Zr5NbPd4 [P4/mmm]; r²SCAN; volume 19 Å³/atom
MgTi4S8 [R-3m]; r²SCAN; G 37.6 GPa; modulus of elasticity in tension 90.9 GPa; Poisson's coefficient ν 0.21; density 3.13 g/cm³; modulus of hydrostatic compression 49.3 GPa; A^U 1.2
FrK2VO4 [I-42m]; r2SCAN+U shifted to the HSE06 gap; direct optical absorption onset E_onset at 1 μm⁻¹ 5.29 eV; calculated onset energy in excess of the band gap Eg 0.04 eV; direct optical absorption onset E_onset at 10 μm⁻¹ 5.45 eV; optical absorption coefficient for vertical transitions at a wavelength of 589 nm 0.00 per μm; theoretical maximum power conversion efficiency of a 0.5 μm thick solar cell from direct absorption 0.0 %
CaPdZnSn2 [I-4m2]; r²SCAN; maximum ρλ over the transport axes 17.4 ×10⁻¹⁶ Ω m²
YAgF4 [I41md]; r2SCAN with spin–orbit coupling; spin splitting of the valence band 1 meV; CB spin splitting 0.00 meV
Sr2Ag3AuIn4 [P-4m2]; r²SCAN; occupation n_4d per Ag atom 9.8; silver 4d band centre (filled states only, Fermi level at zero) -5.14 eV; occupation n_5d per Au atom 9.7; gold 5d band centre (filled states only, Fermi level at zero) -4.69 eV; occupation n_5s per In atom 1.4; indium 5s band centre (filled states only, Fermi level at zero) -5.51 eV
KCr(C2O4)2·2H2O [C2/m]; r2SCAN+U; ΔEf -1.5 eV per atom
Ga5O7(OH) [P6_3mc]; r²SCAN; calculated direct band gap 3.21 eV
BaAcBS4 [P2_1/m]; r²SCAN; Vzz at the Ba nucleus 6.48 ×10²¹ V/m²; ηQ(Ba) 0.38; Ba quadrupolar coupling magnitude 37.0 MHz; highest Ba NQR frequency 18.9 MHz; Vzz at the Ac nucleus -18.7 ×10²¹ V/m²; ηQ(Ac) 0.54
wittichenite (BiCu3S3); r²SCAN; energy separation ΔE to the next valence band 0.09 eV
La5AuGa2 [I4/mcm]; r²SCAN; Vzz at the Ga nucleus 1.25 ×10²¹ V/m²; ηQ(Ga) 0.58; Ga quadrupolar coupling magnitude 5.19 MHz; highest Ga NQR frequency 2.74 MHz
Cs2PaSI5 [I4mm]; r2SCAN+rVV10 shifted to the HSE06 gap; ordinary-ray index of refraction at a wavelength of 589 nm 2.11; real part of the refractive index for E ∥ c at 589 nm 2.14
Rb3AuTe [P2_1/m]; r2SCAN+rVV10; energy above the convex hull 17 meV atom⁻¹; E_coh 2.57 eV per atom; density 4.73 g/cm³; heat of formation with spin-orbit effects included -0.789 eV per atom
SrMg2SnGe [I4mm]; r²SCAN; ΔEf -0.5 eV per atom
HfCo8Zn3 [P3m1]; r²SCAN; Hf 5d projected DOS at the Fermi level (states/eV per Hf atom) 0.54; Co 3d projected DOS at the Fermi level (states/eV per Co atom) 0.98; Zn 3d projected DOS at the Fermi level (states/eV per Zn atom) 0.014
TlAgMoO5 [C2/c]; r²SCAN; density of states effective mass for electrons 1.7 m_e; Nc at room temperature 5.4e+19 per cm³; spacing of the two lowest CBs 1.39 eV; mh* 6.0 m_e; mdh* 9.2 m_e; effective density of states for holes at room temperature 7e+20 per cm³
C12H10Br4 [P-1]; r2SCAN+rVV10; calculated band gap Eg 3.6 eV
RbAgNpSe3 [Cmcm]; r2SCAN+rVV10; density of states effective mass for electrons 8.4 m_e; Nc at room temperature 6.1e+20 per cm³; energy offset of the next same-spin conduction band 0.00 eV; mh* 1.6 m_e; mdh* 2.6 m_e; effective density of states for holes at room temperature 1.1e+20 per cm³
Pd2AuO4 [I4_1/a]; r²SCAN; single-crystal elastic constant C16 8.0 GPa
Ba2Mg5Ga3 [Ibam]; r²SCAN; maximum ρλ over the transport axes 39.9 ×10⁻¹⁶ Ω m²
Mg2RhPd9 [P4/mmm]; r²SCAN; maximum integrated spin magnetization within an atomic sphere 1.04 μ_B
K2(N3)I [P4/mbm]; r²SCAN; electronic band gap at the r2SCAN level without SOC 4.59 eV
Pd9Ag2Au [P4/mmm]; r²SCAN; spontaneous magnetization 0.074 T; electron spin polarisation at εF -14 %
Rb4PtSi2O7 [P-1]; r²SCAN; shortest Si–O distance 1.59 Å; shortest Pt–O distance 2.06 Å; shortest Rb–O distance 2.80 Å